gas-phase dissociative electron attachment e⁻ + BH2(OEt) → BH(OEt)⁻ + H
functional: r²SCAN-D4//ωB97X-D3(BJ)
remark: not checked against measurements
thermochemical threshold energy at 0 K: 4.27 eV

amorphous Ga-Zn oxide (Ga:Zn = 5:1), O atom (bonded to 2 Ga and 1 Zn; to 3 Ga and 1 Zn without the defect; 2.58 Å from the defect) at an O vacancy holding one H (charge +1; as H on metal; the missing O was bonded to 2 Ga and 2 Zn; nearest metals Ga at 1.9 Å, Zn at 2.0 Å, Zn at 2.3 Å, Ga at 2.4 Å and Ga at 3.2 Å)
functional: LAK on r²SCAN geometries
remark: such values missed their lab check; a learned potential made the glass
quadrupole coupling C_Q of ¹⁷O: 4.63 MHz

a-InGaZnO (In:Ga:Zn = 1:1:4), Zn atom (with a share of the trapped electrons; neighbours O at 1.89, 2.02 and 2.06 Å; nearest metal Ga at 2.35 Å; 2.35 Å from the defect) at interstitial H (charge -1; as a hydroxyl; nearest metals Zn at 2.3 Å, In at 2.6 Å, Ga at 2.7 Å, In at 2.8 Å and Ga at 2.8 Å)
functional: LAK on r²SCAN geometries
remark: such values missed their lab check; a learned potential made the glass; it may ionize in a larger cell; metals trap two of the electrons, and in HSE06 such forms are almost never as stable as charge +1
quadrupole coupling C_Q of ⁶⁷Zn: -29.2 MHz
field-gradient asymmetry η: 0.32

gaseous RuI3⁺, quintet, cation of: ruthenium triiodide
functional: ωB97X-D3(BJ)
remark: a ground state's spin is unsure
shortest Ru-I distance (center to ligand): 2.422 Å
longest Ru-I distance (center to ligand): 2.459 Å
smallest I-Ru-I angle: 107 degrees
largest I-Ru-I angle: 146 degrees

bare Cu(111) surface, HfCl4 adsorbed on a full inhibitor layer of butyl(dimethylamino)dimethylsilane (bound by SiMe2(nBu)(NMe2) → SiC8H20N* + ½ H2; 1.3 per nm²), 1.48 nm² cell
functional: transition-state theory on r²SCAN+rVV10
remark: not checked against measurements; it binds more strongly between the inhibitors; rates may be too high at low temperature; with estimated vibrations
Arrhenius activation energy of molecular desorption (250 °C): 0.45 eV
log10 of the prefactor of molecular desorption in s⁻¹ (250 °C): 16.5
log10 of the rate constant of molecular desorption in s⁻¹ (150 °C): 11.1
log10 of the rate constant of molecular desorption in s⁻¹ (250 °C): 12.1
log10 of the rate constant of molecular desorption in s⁻¹ (350 °C): 12.8

amorphous Ta$_{2}$O$_{5}$ with 4.7 OH/nm², reaction O-H* + Ru(dmbd)(CO)3 → O-Ru(CO)3(dmbd·H)* (Ru(dmbd)(CO)3 = tricarbonyl(2,3-dimethylbutadiene)ruthenium), 1.27 nm² cell, gas at 10 Pa
functional: transition-state theory on ωB97M-V//r²SCAN+rVV10
remark: r2SCAN+rVV10 missed its lab check on sticking probabilities; a lower path may exist; one patch of a glass that a learned potential made; the slab has a lower form
Arrhenius activation energy of the reaction from the adsorbed state (250 °C): 0.84 eV
log10 of the rate constant of the reaction from the adsorbed state in s⁻¹ (250 °C): 3.8
log10 of the reverse rate constant in s⁻¹ (250 °C): 4.4
log10 of the forward rate per site in s⁻¹, ignoring the reverse reaction (250 °C): 0.2

a-GaZnO (Ga:Zn = 1:2), O atom (bonded to 4 Zn; 3.99 Å from the defect) at interstitial H (charge +1; as a hydroxyl; nearest metals Zn at 2.5 Å, Zn at 2.5 Å, Zn at 2.5 Å, Zn at 2.9 Å and Ga at 2.9 Å)
functional: HSE06 on r²SCAN geometries
remark: such values missed their lab check; a learned potential made the glass
quadrupole coupling C_Q of ¹⁷O: 2.84 MHz

Ir [Fm-3m], step along [011] on the (100) surface, unreconstructed, one layer high, from the vicinal (7 -1 1) surface with terraces 9.5 Å wide
functional: LDA on rescaled PBEsol geometries
remark: the same calculation in r2SCAN+rVV10 missed its lab check
step formation energy per period: 218 meV
step formation energy per length: 80.6 meV/Å

wurtzite GaN with Mg on 25% of the cation sites and Si on 25% of the cation sites, stress-free, one quasi-random Ga24Mg12Si12N48 cell, single domain
functional: DFT (LDA)
remark: not checked against measurements
piezoelectric constant e33: 1.15 C/m²
piezoelectric constant e31: -0.49 C/m²
piezoelectric constant e15: -0.31 C/m²
piezoelectric constant e31,f of a clamped film: -0.83 C/m²

SiH2I2 adsorbed on fluorinated wurtzite ZnO(10-10), with 11.9 F per nm², coverage 0.75 per nm², intact
functional: r²SCAN+rVV10
remark: not checked against measurements; the surface is metastable, as it has a lower form; at best metastable, as a reacted form is lower in r2SCAN+rVV10
adsorption energy (negative if bound): -0.68 eV

tetragonal PbTiO3 [P4mm], Mo on Ti's site
functional: DD-RSH-CAM
zero phonon line (electron capture at charge +2): 2.35 eV
relaxation energy (electron capture at charge +2): 0.91 eV
mean phonon energy (electron capture at charge +2): 86 meV
lower bound on the Huang Rhys factor (electron capture at charge +2): 10.6
classical barrier to nonradiative capture (electron capture at charge +2): 0.57 eV
emission peak if radiative (electron capture at charge +2): 1.44 eV

hydrogen interstitial (H_i) in a-In-Ga-Zn-O with In:Ga:Zn = 1:3:6, 154-atom sample no. 2, Fermi level at the conduction band minimum, against ½H2
functional: DD-PBE0
remark: a learned potential made the glass; not checked against measurements
formation energy at the most stable site (charge +1): -0.43 eV
formation energy at the most stable site (charge -1, counting only the hydride at -1): -0.07 eV
formation energy at the most stable site (charge -1, as a hydroxyl beside two trapped electrons): -0.52 eV

the reaction Mo(C2H5)I3* → MoI3* + C2H5* on Mo(110)
functional: harmonic transition-state theory on RPBE//rev-vdW-DF2
remark: a bond is so stretched that an adsorbate may be little more than its pieces; the barrier may be too low, as DFT didn't follow the whole path
log10 of the backward rate constant in s⁻¹ (300 °C, per site at unit coverages): 5.7

the gas-phase dissociative electron attachment e⁻ + WOCl → WO⁻ + Cl
functional: PBE0-D3(BJ)//ωB97X-D3(BJ)
remark: not checked against measurements
thermochemical threshold energy at 0 K: 3.66 eV

cubic BN, boron self-interstitial, charge 0, spin 1/2, about C2v symmetry, nucleus: B with 4 N at 1.43 to 1.60 Å, 1.43 Å from the atom with the most spin, mean of 2 alike
functional: DFT-HSE06
quadrupole coupling eQVzz/h of ¹¹B: 0.69 MHz
field-gradient asymmetry η: 0.49
net spin on the atom (in its Voronoi cell): -0.004 electrons
net s spin on the atom (in its PAW sphere): -0.003 electrons
net p spin on the atom (in its PAW sphere): -0.011 electrons

Nb-doped ZnO (P63mc, 2.78% of Zn sites substituted, 1.2×10²¹ cm⁻³), periodic array of neutral dopants, at the undoped r2SCAN lattice, site symmetry m, no spin-orbit coupling
functional: DFT-r2SCAN
remark: the same calculation in HSE06 missed its lab check; another form is close in energy, and other methods may prefer it; dopant states pin the Fermi level, so the carrier count is an estimate
Fermi level above the valence band edge: 2.565 eV
rise of the absorption edge: 1.490 eV

HfZrO4 [Pc], N on O's site next to N on O's site, polar orthorhombic phase, Hf and Zr in alternate (001) planes, charge +4, at a 4-fold site of O, C1 symmetry
functional: HSE06 at r²SCAN's lattice
bond length N-N (at the defect): 1.108 Å

a-WO$_{3}$ with 4.1 OH/nm² (W native oxide model), reaction MoO2Br2 → MoO2Br* + Br*, 1.46 nm² cell
functional: r²SCAN+rVV10
remark: this method missed its lab check on barriers; a lower path may exist; a structure isn't fully relaxed; one patch of a glass that a learned potential made; the saddle may be that of another motion
activation barrier (from the adsorbed state): 0.40 eV
transition-state energy (relative to the separated reactants): -0.39 eV

monolayer α-In$_{2}$Se$_{3}$, at +4% biaxial strain, in a form with sixfold metals and the middle anion centred (AbCaB), on the polar form's lattice
functional: DFT (LDA)
remark: not checked against measurements
energy relative to the polar form: 201.98 meV per 5-atom cell

a-InGaZnO$_{4}$ (low density, 4.75 g/cc), O atom (bonded to 2 In, 1 Ga and 1 Zn; 3.03 Å from the defect) at an O vacancy (charge 0; the missing O was bonded to 2 In and 1 Ga; nearest metals Ga at 1.9 Å, In at 1.9 Å, In at 2.4 Å, Zn at 3.3 Å and Zn at 3.4 Å)
functional: DFT-r2SCAN
remark: such values missed their lab check; a learned potential made the glass; the structure isn't a minimum in HSE06
quadrupole coupling C_Q of ¹⁷O: -2.29 MHz
field-gradient asymmetry η: 0.38

Ir(O)H$_{2}$ → IrH$_{2}$ + O (gas phase)
functional: PBE0-D3(BJ)//ωB97X-D3(BJ)
remark: not checked against measurements
bond dissociation energy at 0 K: 4.47 eV

SiHBr$_{3}$/W(110)
functional: detailed balance with unit sticking on optB88-vdW//rev-vdW-DF2
remark: the same calculation in rev-vdW-DF2 missed its lab check on binding energies; some starts fell apart, so it may be short-lived
log10 of the desorption rate constant in s⁻¹ (200 °C): 7.3
log10 of the desorption rate constant in s⁻¹ (300 °C): 8.8
log10 of the desorption rate constant in s⁻¹ (400 °C): 9.9

polar orthorhombic (Pca21) ZrO2 with Mg on 3.12% of the cation sites and compensating vacancies on 1.56% of the O sites, stress-free, one quasi-random Zr31MgO63 cell, uniform polarization reversal with the polar and spacer layers swapping roles
functional: r²SCAN+rVV10
volume per cation site (at the transition state): 33.97 Å³
calculated band gap (at the transition state): 4.24 eV

otherwise H-saturated Si(001)(2×1), reaction SbH3(g) → SbH2* + H* (dissociative adsorption; SbH2 goes to the Ge atom and H to the Si atom) at the two atoms of one dimer (bare Si and bare Ge), 2.36 nm² cell
functional: rev-vdW-DF2//r²SCAN+rVV10
remark: not checked against measurements
adsorption energy before reaction (negative if bound): -0.72 eV
reaction energy (from the separated reactants to the product): -2.26 eV

α-cristobalite SiO2(101) with 4.9 NH2 per nm², surface N atom (bonded to 2 H and Si, and to Hf of the adsorbate; donating an H bond to N; 0.4 Å below the adsorbate-free surface's top heavy atom) beside the adsorbed product of the step N-H* + Hf(NEtMe)4 → N-Hf(NEtMe)3* + HNEtMe, coverage 0.61 per nm²
functional: PBEsol ΔSCF on r²SCAN+rVV10 geometries
remark: its lab check passed, but had no case like this; one of several forms of this termination; the surface is metastable, as it has a lower form; the product may have lower forms
core-level N 1s binding energy (from the vacuum level of the adsorbate-free surface, calibrated to one measured line): 403.21 eV

substitutional Ag on the Sc site at the Σ5 (210)[001] symmetric tilt grain boundary in L1₂-ordered Al$_{3}$Sc, most stable site, one solute atom per 1.12 nm²
functional: DFT-r2SCAN
shortest Ag-Al distance from the solute: 2.60 Å
shortest Ag-Sc distance from the solute: 2.92 Å
Voronoi volume of the Ag solute: 17.9 Å³

AlB2-type HfB$_{2}$ [P6/mmm]
functional: PBEsol + Boltzmann transport with electron-phonon scattering
remark: the same calculation in r2SCAN missed its lab check on Hall coefficients for a constant mean free path
ordinary weak-field Hall coefficient at 295 K (negative if electron-like) (field along a): -21.6 ×10⁻¹⁰ m³/C
ordinary weak-field Hall coefficient at 295 K (negative if electron-like) (field along c): -12.1 ×10⁻¹⁰ m³/C
ordinary weak-field Hall coefficient at 295 K (negative if electron-like) (averaged over directions): -18.4 ×10⁻¹⁰ m³/C
phonon-limited Hall mobility at 295 K (from the means over directions): 400 cm²/(V s)

CH$_{2}$C on the mixed cobalt/silicon-terminated CoSi$_{2}$ (110) surface
functional: rev-vdW-DF2
remark: this method missed its lab check
formation energy (against CH4(g) and H2(g)): 2.45 eV

lone potassium atom on a free-standing one-layer 1T-PtSe$_{2}$ membrane with two Se vacancies, one in each face and as near each other as possible, where it lands
functional: r²SCAN+rVV10
remark: this method missed its lab check
distance from the sheet's mid-plane: 2.77 Å

hydroxyl-covered monoclinic HfO$_{2}$($\bar{1}$11) with OH densities of 2.3 nm⁻² (terminal) and 2.3 nm⁻² (bridging), Si atom (bonded to H and 3 N) of intact adsorbed SiH(NMe2)3, coverage 0.76 per nm²
functional: PBEsol ΔSCF on r²SCAN+rVV10 geometries
remark: not checked against measurements
core-level Si 2p3/2 binding-energy shift (relative to Si bonded to H and 3 N in gaseous SiH(NMe2)3): 0.34 eV

reaction IrH(PF3)4(g) + SiCl4(g) + 3/2 H2(g) → IrSi(s) + 4 PF3(g) + 4 HCl(g)
functional: ωB97M(2) with measured sublimation enthalpies and rev-vdW-DF2's formation energy of the solid
remark: the same calculation in ωB97M-V missed its lab check
reaction enthalpy at 298 K: 4.70 eV

the reaction Si2H6* → 2 SiH3* on Si-terminated TaSi2(10-12)
functional: rev-vdW-DF2
remark: this method missed its lab check; an adsorbate has partly split; it probably has a faster way to split; no saddle, as the path falls straight to the products
energy of the proposed path's top above the adsorbed reactant: 0.19 eV